DFT results

When InGaS2 [#160] (temperature: 300) is calculated with r2SCAN+rVV10, the lattice thermal conductivity along c at 300 K by the Boltzmann equation in r2SCAN is 1.80 W/(m K).
We ran r2SCAN, from the optical spectrum on Be12SiB6 [#25] and found that its plasma energy of the free electrons is 4.57 eV.
We ran r2SCAN+DMFT at 600 K with no U on the anions on BiVO3 [P21/c] (double counting: following, bands: r2scan, kelvin: 600, wavelength: 633) (remark: as a metal, which may be false) and found that its gap of the paramagnet in DMFT's optics is 0.0 eV, its reflectance at 633 nm by DMFT is 24 %, its absorption coefficient at 633 nm by DMFT is 10.5 per μm, its weight of the conductivity under 0.5 eV by DMFT, as a share of the bands' is 2 %, its solar absorptance of a metal's flat surface by DMFT is 75 % and its daylight transmittance of a metal's 10 nm film by DMFT is 70 %.
When TiW3 [#166] is calculated with r2SCAN meta-GGA, the volume is 16 Å³ per atom.
When NbMoCH [#119] is calculated with r2SCAN meta-GGA, the volume is 10 Å³ per atom.
We ran DFT (PBEsol) on LiPt2Al4 [R-3m] (wavelength: 800, thickness: 10) and found that its least plasma energy over polarisations is 7.21 eV, its ratio of the second-greatest to the greatest of the three principal plasma energies is 1, its width of the clear window above the lowest plasmon is 0.00 eV, its reflectance at 800 nm is 91 %, its plasmonic quality −ε1/ε2 at 800 nm is 4.24 and its lightness L* is 83.
When HfZr2TiReOs3 [#99] is calculated with DFT (PBEsol), the net moment is 0.0 μB per atom.
We ran r2SCAN meta-GGA on CsScBr4 [#14] and found that its Debye mean of the sound speeds is 1.28 km/s, its highest sound speed in any direction is 2.62 km/s, its lowest sound speed in any direction is 0.94 km/s, its acoustic impedance of a polycrystal is 7.5 MRayl and its least lattice thermal conductivity at 300 K by Cahill's model is 0.22 W/(m K).
When ZnTiO3 (zinc metatitanate) [#14] is calculated with r2SCANh, the energy of formation is -2.6 eV per atom. In experiments on ZnTiO3 (R-3), the formation enthalpy is -309.1 kcal/mol (298 K).
When LiNd2HO3 [#71] is calculated with r2SCAN meta-GGA, the shear modulus is 95 GPa and the Young's modulus is 234 GPa.
When MgTiMoO6 [P3] is calculated with r2SCANh, the static permittivity is 24.
When YZrN2 [#194] is calculated with r2SCAN+rVV10, from the optical spectrum, the plasma energy of the free electrons is 2.81 eV.
When MgNi3Ge2 [#183] is calculated with r2SCAN meta-GGA (remark: the magnetic order is undecided), the net moment is 0.0 μB per atom.
When Ba2InO3F [P4/nmm] is calculated with HSE06 hybrid DFT, the net moment is 0.0 μB per atom.
When Sr2N [R-3m] is calculated with optB86b-vdW, the barrier to sliding is 0.71 meV/Å² and the barrier to sliding, at the harder gap if there are two is 0.71 meV/Å².
When TiSiO4 (titanium orthosilicate) [#65] is calculated with r2SCAN meta-GGA, the net moment is 0.0 μB per atom.